W diffusion along the coincidence interface of Mo(110) with β-Si3N4(0001), domain-matched at 15:2 surface unit cells, 19.5° twist, Si3N4 carrying strains of 3.6% and 1.5% | r2SCAN meta-GGA (remark: this method missed its lab check; an idealized interface) | migration barrier of the pair of substitutional W and a vacancy on Mo sites (along [-111]) 3.17 eV | migration barrier of the pair of substitutional W and a vacancy on Mo sites (along [1-12]) 3.17 eV | migration barrier of the W interstitial or interstitialcy (along [-111]) 4.39 eV | migration barrier of the W interstitial or interstitialcy (along [1-12]) 4.39 eV